Calculated properties

tetragonal Ga3Zn4PdLa2 (P-4m2), neutral Ga-on-La antisite, 30-atom supercell by DFT (r2SCAN) => density of states N(E) averaged over approximately EF ± 0.4 eV 0.418 states/eV per atom
monoclinic Pb2ZnCdCs4 (C2/m), Hg at the Zn position, 1 in every 4 substituted by hybrid DFT (HSE06) => substitutional energy -0.42 eV
tetragonal FeNaP (P4/nmm) by PET-OMat-S (machine-learned potential) => Voigt–Reuss–Hill shear modulus 37.94 GPa, E_Hill 91.91 GPa, elastic stiffness coefficient c11 144.3 GPa, elastic stiffness coefficient c12 39.93 GPa, elastic stiffness coefficient c13 33.13 GPa, elastic stiffness coefficient c33 48.04 GPa
cubic ZnNiAs (F-43m), neutral As vacancy, 24-atom supercell by HSE03 => density of states N(E) averaged over approximately EF ± 0.4 eV 0.357 states/eV per atom
chalcopyrite cadmium germanium arsenide (I-42d), Au at the Ge position, 1 in every 8 substituted by PET-MAD-S 1.6 (machine-learned potential) => substitutional energy 1.46 eV
trigonal MnNaCs2H6 (P-3m1) by optB88-vdW => largest local spin magnetic moment μ_spin 2.028 Bohr magnetons
rhombohedral barium hexafluorosilicate (BaSiF6) (R-3m), (11-20) surface, 3.6 Å thin film by DFT-LDA => ionisation energy 8.41 eV
orthorhombic V3C (Cmcm), Ta at the vanadium position (15-fold site), 1 in every 18 substituted by hybrid DFT (HSE06) => density of states N(E) averaged over approximately EF ± 0.4 eV 0.345 states/eV per atom
A15 SnMo3 (Pm-3n), W at the Sn position, 1 in every 8 substituted by optB86b-vdW => density of states N(E) averaged over approximately EF ± 0.4 eV 0.676 states/eV per atom
monoclinic In2Ag4SbAsSe8 (Cm) by DFT (r2SCAN) => harmonic mean of the directional hole effective masses 1.618 mₑ, ΔE_mix vs. Aem2 Ag2InSbSe4 and Aem2 Ag2InAsSe4 1.132 meV/atom
monoclinic CoIr2 (C2/m), (100) surface, 14.0 Å thin film by DFT (r2SCAN) => surface energy γ 2.96 J/m2
tetragonal zircon bismuth vanadate, Y at the vanadium position, 1 in every 6 substituted by hybrid DFT (HSE06) => calculated largest gap near EF 2.492 eV, calculated occupied-unoccupied gap 0.000 eV
monoclinic Pb2SrCs2Se4 (C2/m), (100) surface, 8.3 Å thin film by DFT (PBEsol) => CBM depth below vacuum 2.88 eV
C16N8H48BrCl3 (P1) by DFT (PBEsol) (remark: doubtful: the cell isn't fully relaxed) => E_form -0.32 eV per atom
Ca2GeS4 (Fddd) by DFT (PBEsol) => average volume per atom 24.3 Å³ per atom
cubic nickel (Ni) (Fm-3m), (111) surface, 10.0 Å thin film by MEAM (force field) => surface energy γ 1.60 J/m2; vs measured: Ni (Fm-3m): mean surface energy = 1.94 J/m² (at melting point, in vacuum, zero creep)